DFT results

Within a mean-field microkinetic model on RPBE//rev-vdW-DF2 (worse than guessing on published processes), thermal ALD of RuAl on Al-terminated RuAl(100) from Ru(dmbd)(CO)3, then Al(CH3)2Cl, then H2 (doses: 10 Pa for 2 s then 100 Pa for 10 s then 100 Pa for 10 s, with 5 s purges, dmbd: 2,3-dimethylbutadiene) (remark: this model missed its lab check; growth from the precursor alone may be false; the model has no sink for the precursor's carbon, so any that stays limits growth; no growth of RuAl; that may be false, as this functional puts deposition too far uphill) is found to have a net Al GPC at 100 °C of 0.00 atoms/nm² and a net Ru GPC at 100 °C of 0.00 atoms/nm².
thermal ALD of TiAl on Al-terminated γ-TiAl(110) from TiF4, then AlH3(N(CH3)3) (doses: 10 Pa for 2 s then 100 Pa for 10 s, with 5 s purges) was studied in a mean-field microkinetic model on RPBE//rev-vdW-DF2 (worse than guessing on published processes) (remark: this model missed its lab check; some by-products' volatility is assumed; self-limited growth, off the film's composition), where its net Al GPC at 200 °C equals 1.7 atoms/nm² and its net Ti GPC at 200 °C equals 0.58 atoms/nm².
thermal ALD of IrAl on Al/Ir-terminated IrAl(110) from Ir(CH2CHCH2)(CO)3, then AlH3(N(CH3)3) (doses: 10 Pa for 2 s then 100 Pa for 10 s, with 5 s purges) was studied in a mean-field microkinetic model on r2SCAN+rVV10//rev-vdW-DF2 (worse than guessing on published processes) (remark: this model missed its lab check; growth from the precursor alone may be false; the model has no sink for the precursor's carbon, so any that stays limits growth; growth, off the film's composition, with solid C favoured; the co-reactant alone keeps depositing its own metal), where its net Al GPC at 200 °C equals 3.5 atoms/nm² and its net Ir GPC at 200 °C equals 0.15 atoms/nm².
thermal ALD of RhAl on Al/Rh-terminated RhAl(110) from RhCp(CO)2, then Al(CH3)3, then H2 (doses: 10 Pa for 2 s then 100 Pa for 10 s then 100 Pa for 10 s, with 5 s purges) was studied in a mean-field microkinetic model on rev-vdW-DF2 (worse than guessing on published processes) (remark: this model missed its lab check; the model has no sink for the precursor's carbon, so any that stays limits growth; the cycles deposit an excess of the co-reactant's metal, off the film's composition; the amount may depend on the film's assumed reach; the co-reactant alone keeps depositing its own metal), where its net Al GPC at 400 °C equals 50 atoms/nm² and its net Rh GPC at 400 °C equals 11 atoms/nm².
Within a mean-field microkinetic model on r2SCAN+rVV10//rev-vdW-DF2 (worse than guessing on published processes), thermal ALD of Al3Ti on Al-terminated Al3Ti(110) from Ti(N(CH3)2)3Cp, then AlCl3, then H2 (doses: 10 Pa for 2 s then 100 Pa for 10 s then 100 Pa for 10 s, with 5 s purges) (remark: this model missed its lab check; the model has no sink for the precursor's carbon, so any that stays limits growth; saturation is unsure, as dense layers rebuild the surface; no growth of Al3Ti, with solid TiC favoured; that may be false, as this functional puts deposition too far uphill) is found to have a net Al GPC at 100 °C of 0.00 atoms/nm² and a net Ti GPC at 100 °C of 0.00 atoms/nm².
Within a mean-field microkinetic model on RPBE//rev-vdW-DF2 (worse than guessing on published processes), thermal ALD of CuAl2 on Al-terminated θ-CuAl2(001) from Cu(acac)2, then Al(CH3)2Cl, then H2 (doses: 10 Pa for 2 s then 100 Pa for 10 s then 100 Pa for 10 s, with 5 s purges, acac: acetylacetonate) (remark: this model missed its lab check; the precursor already loosens a ligand as it lands; the model has no sink for the precursor's carbon, so any that stays limits growth; saturation is unsure, as dense layers rebuild the surface; the cycles deposit an excess of the co-reactant's metal, with solid Al2O3 favoured; the co-reactant alone keeps depositing its own metal) is found to have a net Al GPC at 300 °C of 3.5 atoms/nm², a net Cu GPC at 300 °C of 0.00 atoms/nm², a net Al GPC at 400 °C of 180 atoms/nm² and a net Cu GPC at 400 °C of 0.00 atoms/nm².
the Al3Ta film grown by thermal ALD from sequential Ta(CH3O)5 and AlH(CH3)2 exposures, in that order, on Al-terminated Al3Ta(110) (doses: 10 Pa for 2 s then 100 Pa for 10 s, with 5 s purges) was studied in a mean-field microkinetic model on optB88-vdW//rev-vdW-DF2 (worse than guessing on published processes) (remark: this model missed its lab check; the model has no sink for the precursor's carbon, so any that stays limits growth; saturation is unsure, as dense layers rebuild the surface; the cycles deposit an excess of the co-reactant's metal, with solid Al2O3 favoured; the co-reactant alone keeps depositing its own metal), where its net Al GPC at 300 °C equals 8.5 atoms/nm², its net Ta GPC at 300 °C equals 0.00 atoms/nm², its net Al GPC at 400 °C equals 440 atoms/nm² and its net Ta GPC at 400 °C equals 0.00 atoms/nm².
Within a mean-field microkinetic model on r2SCAN+rVV10//rev-vdW-DF2 (worse than guessing on published processes), thermal ALD of NiAl on Al/Ni-terminated NiAl(110) from Ni(CH2CHCH2)Cp, then Al(CH3)2Cl, then H2 (doses: 10 Pa for 2 s then 100 Pa for 10 s then 100 Pa for 10 s, with 5 s purges) (remark: this model missed its lab check; the model has no sink for the precursor's carbon, so any that stays limits growth; no growth of NiAl, with solid C favoured; that may be false, as this functional puts deposition too far uphill; not yet steady) is found to have a net Al GPC at 100 °C of 0.00 atoms/nm² and a net Ni GPC at 100 °C of 0.032 atoms/nm².
Within a mean-field microkinetic model on r2SCAN+rVV10//rev-vdW-DF2 (worse than guessing on published processes), thermal atomic layer deposition of CoAl on the Al/Co-terminated CoAl(110) surface using Co(Me-amd)2 followed by Al(C2H5)3 (doses: 10 Pa for 2 s then 100 Pa for 10 s, with 5 s purges, Me-amd: N,N'-dimethylacetamidinate) (remark: this model missed its lab check; the model has no sink for the precursor's carbon, so any that stays limits growth; the precursor may be bound too weakly, as this method favours another spin; the slab's lower magnetic state isn't used; no growth of CoAl, with solid C favoured; that may be false, as this functional puts deposition too far uphill; not yet steady) is found to have a net Al GPC at 200 °C of 0.066 atoms/nm² and a net Co GPC at 200 °C of 0.00 atoms/nm².
ABC-type thermal ALD of Al3Sc on Al/Sc-terminated Al3Sc(111) (A = Sc(Me-amd)3, B = Al(CH3)2Cl, C = H2) (doses: 10 Pa for 2 s then 100 Pa for 10 s then 100 Pa for 10 s, with 5 s purges, Me-amd: N,N'-dimethylacetamidinate) was studied in a mean-field microkinetic model on r2SCAN+rVV10//rev-vdW-DF2 (worse than guessing on published processes) (remark: this model missed its lab check; the precursor already loosens a ligand as it lands; the model has no sink for the precursor's carbon, so any that stays limits growth; saturation is unsure, as dense layers rebuild the surface; no growth of Al3Sc, with solid AlN favoured; that may be false, as this functional puts deposition too far uphill), where its net Al GPC at 100 °C equals 0.00 atoms/nm² and its net Sc GPC at 100 °C equals 0.00 atoms/nm².